DFT results

Calculations on AgAlP2S6 in Fdd2 with r²SCAN+rVV10 yield a net magnetization of 0.00 Bohr magnetons per atom.
With DFT (r2SCAN), we obtain for the neutral N vacancy in Hf4CuN2 in Cmcm, No. 63 a change in net magnetic moment per vacancy of 0.00 μ_B.
Calculations on Rb3As in P63/mmc with DFT (r2SCAN) yield a theoretical Eg (direct) of 0.34 eV.
With r²SCAN+rVV10, we obtain for TaSe2 (tantalum diselenide) in P-6m2, No. 187 a ΔEf of -0.94 eV atom⁻¹.